First-principles data

ωB97M-V/SMD//B3LYP-D4 with no outer waters predicts that the aqueous conversion of [MoO3Cl]⁻ (tetrahedral, singlet) to [MoO2Cl(OH)2(H2O)]⁻ (octahedral, singlet) (balanced by liquid water) (remark: not checked against measurements) has a standard Gibbs energy change at 25 °C of 25.0 kJ/mol. ωB97M-V/SMD//B3LYP-D4 with 12 explicit outer waters and a learned potential's vibrations gives the aqueous conversion of [Fe(NO3)(H2O)5]²⁺ (pentagonal bipyramidal, sextet, ligand bound by 2 O) to [Fe(NO3)(H2O)5]²⁺ (octahedral, sextet, ligand bound by 1 O) (ligand, in any protonation state: nitrate) (remark: not checked against measurements; unsure by about 10 kJ/mol) a standard Gibbs energy change at 25 °C of 12.0 kJ/mol. ωB97M-V/SMD//B3LYP-D4 with 12 explicit outer waters and a learned potential's vibrations gives the aqueous conversion of [Sb(C3H2O4)(OH)(H2O)2] (square pyramidal, singlet, ligand bound by 2 carboxyl O) to [Sb(C3H2O4)(OH)(H2O)] (seesaw, singlet, ligand bound by 2 carboxyl O) (balanced by liquid water; ligand, in any protonation state: malonate) (remark: not checked against measurements; unsure by about 10 kJ/mol) a standard Gibbs energy change at 25 °C of 0.0 kJ/mol. r2SCAN-D4/SMD//B3LYP-D4 with no outer waters predicts that the aqueous conversion of [BiF(H2O)7]²⁺ (dodecahedral, singlet) to [BiF(H2O)5]²⁺ (pentagonal pyramidal, singlet) (liquid water as the balancing species) (remark: not checked against measurements) has a standard Gibbs energy change at 25 °C of 12.0 kJ/mol. PBE0-D3(BJ)/SMD//B3LYP-D4 with no outer waters gives the aqueous conversion of [Ga(H2P2O7)(H2O)4]⁺ (octahedral, singlet, ligand bound by 2 phosphoryl O, protonated at phosphoryl O ×2) to [Ga(H2P2O7)(H2O)5]⁺ (octahedral, singlet, ligand bound by 1 phosphoryl O, protonated at phosphoryl O ×2) (balanced by liquid water; ligand, in any protonation state: pyrophosphate) (remark: not checked against measurements) a standard Gibbs energy change at 25 °C of 8.7 kJ/mol. PBE0-D3(BJ)/SMD//B3LYP-D4 with no outer waters predicts that the aqueous conversion of [MoCl(OH)4(H2O)]⁻ (distorted octahedral, triplet) to [MoOCl(OH)2(H2O)]⁻ (trigonal bipyramidal, singlet) (liquid water as the balancing species) (remark: not checked against measurements) has a standard Gibbs energy change at 25 °C of 24.9 kJ/mol. PBE0-D3(BJ)/SMD//B3LYP-D4 with no outer waters gives the aqueous conversion of C4H5O6⁻ (singlet, protonated at alcohol O ×2 and carboxyl O) to C4H5O6⁻ (singlet, closed by a hydrogen bond from an acidic OH to another of its oxygens, protonated at alcohol O ×2 and carboxyl O) (ligand, in any protonation state: L-tartrate) (remark: not checked against measurements) a standard Gibbs energy change at 25 °C of -18.5 kJ/mol. PBE0-D3(BJ)/SMD//B3LYP-D4 with no outer waters predicts that the aqueous conversion of [Cd(SO4)(H2O)5] (octahedral, singlet, ligand bound by 1 sulfuryl O) to [Cd(SO4)(H2O)4] (trigonal bipyramidal, singlet, ligand bound by 1 sulfuryl O) (balanced by liquid water; ligand, in any protonation state: sulfate) (remark: not checked against measurements) has a standard Gibbs energy change at 25 °C of 11.4 kJ/mol. r2SCAN-D4/SMD//B3LYP-D4 with no outer waters predicts that the aqueous conversion of [CoF4(H2O)2]⁻ (octahedral, singlet) to [CoF4(H2O)2]⁻ (octahedral, quintet) (remark: not checked against measurements) has a standard Gibbs energy change at 25 °C of -20.7 kJ/mol. r2SCAN-D4/SMD//B3LYP-D4 with no outer waters gives the aqueous conversion of [CoBr(H2O)5]⁺ (octahedral, quartet) to [CoBr(H2O)4]⁺ (trigonal bipyramidal, quartet) (balanced by liquid water) (remark: not checked against measurements) a standard Gibbs energy change at 25 °C of 10.8 kJ/mol. ωB97M-V/SMD//B3LYP-D4 with no outer waters predicts that the aqueous conversion of [In(C7H6N2)(H2O)5]³⁺ (octahedral, singlet, ligand bound by 1 ring N, protonated at ring N) to [In(C7H6N2)(H2O)6]³⁺ (pentagonal bipyramidal, singlet, ligand bound by 1 ring N, protonated at ring N) (balanced by liquid water; ligand, in any protonation state: benzimidazole) (remark: not checked against measurements) has a standard Gibbs energy change at 25 °C of 20.1 kJ/mol. ωB97M-V/SMD//B3LYP-D4 with no outer waters gives the aqueous conversion of [MoF(OH)4(H2O)]⁻ (distorted octahedral, triplet) to [MoF(OH)4]⁻ (trigonal bipyramidal, triplet) (liquid water as the balancing species) (remark: not checked against measurements) a standard Gibbs energy change at 25 °C of -11.8 kJ/mol. r2SCAN-D4/SMD//B3LYP-D4 with no outer waters predicts that the aqueous conversion of [TaO(C6H4O2)(OH)2(H2O)]⁻ (distorted octahedral, singlet, ligand bound by 2 phenolic O) to [Ta(C6H4O2)(OH)4]⁻ (octahedral, singlet, ligand bound by 2 phenolic O) (balanced by liquid water; ligand, in any protonation state: catecholate) (remark: not checked against measurements) has a standard Gibbs energy change at 25 °C of -3.5 kJ/mol. r2SCAN-D4/SMD//B3LYP-D4 with no outer waters gives the aqueous conversion of [RuF3(OH)(H2O)2] (octahedral, triplet) to [RuF3(OH)(H2O)2] (octahedral, singlet) (remark: not checked against measurements) a standard Gibbs energy change at 25 °C of 88.6 kJ/mol. r2SCAN-D4/SMD//B3LYP-D4 with no outer waters predicts that the aqueous conversion of [Fe(C3H4N2)(OH)(H2O)4]²⁺ (octahedral, sextet, ligand bound by 1 ring N, protonated at ring N) to [Fe(C3H4N2)(OH)(H2O)3]²⁺ (trigonal bipyramidal, sextet, ligand bound by 1 ring N, protonated at ring N) (balanced by liquid water; ligand, in any protonation state: imidazole) (remark: not checked against measurements) has a standard Gibbs energy change at 25 °C of 23.9 kJ/mol. r2SCAN-D4/SMD//B3LYP-D4 with no outer waters gives the aqueous conversion of [ZrF(OH)(H2O)6]²⁺ (dodecahedral, singlet) to [ZrF(OH)(H2O)5]²⁺ (pentagonal bipyramidal, singlet) (balanced by liquid water) (remark: not checked against measurements) a standard Gibbs energy change at 25 °C of -8.6 kJ/mol.